Computed values

GFN1-xTB (tight binding) run on Co3NiSi8 (C2/m) finished: average volume per atom = 13.9 Å³/atom
DFT (PBEsol) run on HfZrSn2Se8, sheet, on the lattice of HfZrSn2S8 finished: electron affinity (EA) = 5.07 eV
PET-MAD-S 1.6+D3(BJ) (machine-learned potential) run on S4Se4Sn3Zr (P3m1, trigonal), (0001) in-plane biaxial strain of +2.4%, no out-of-plane cell relaxation finished: strain-induced change in total energy = 12.97 meV per atom, average in-plane stress (σxx + σyy)/2 (tensile > 0) = 3.389 GPa
DFT (PBEsol) run on ScIn2B3N6 (P31m) finished: crystal density = 5.399 g/cc, mean nearest-neighbour distance = 1.699 angstrom, length of lattice vector a = 5.145 angstrom, lattice parameter c = 5.247 angstrom, average nearest-neighbor distance at the 4-coordinate B site = 1.713 angstrom
DFT (PBEsol) run on vanadium niobium oxide (VNbO4) (I-4m2, tetragonal), under biaxial strain of -1% in the (001) plane finished: length of lattice vector a = 3.818 angstrom, lattice parameter c = 9.817 angstrom, crystal density = 4.823 g/cc, mean nearest-neighbour distance = 1.957 angstrom, shortest bond length from V to its first coordination sphere = 1.959 angstrom, maximum distance from V to its first-shell neighbors = 2.032 angstrom
DFT (PBEsol) run on SSeW, 2D form, biaxially strained in plane by +3.2% finished: calculated Eg^dir = 1.463 eV
PBE+D4 run on Al4As2PSb (Pmm2, orthorhombic) finished: directional harmonic mean hole mass ⟨1/mh*⟩⁻¹ = 0.348 m_0
revPBE run on titanium bismuth manganese oxide (TiBiMn2O6) (R3, rhombohedral) (remark: doubtful: it includes the strain energy of another functional's geometry) finished: E_form = -1.78 eV atom⁻¹
GW (G0W0 from PBE) run on K4HgP2 (R-3m) finished: calculated band gap = 1.88 eV
revPBE run on orthorhombic chromium monoboride, under biaxial strain of +1.6% in the (001) plane finished: DOS within ~0.2 eV of EF = 0.698 states/eV per atom, Fermi velocity averaged over the Fermi surface = 3.290 10⁵ m/s
DFT (PBEsol) run on GeNi2Pt2Si3 (Pm, monoclinic) finished: average volume per atom = 13.7 Å³/atom
r2SCAN meta-GGA run on lutetium yttrium aluminum oxide (LuYAl2O6) (P4/mmm, tetragonal) finished: E_form = -3.46 eV atom⁻¹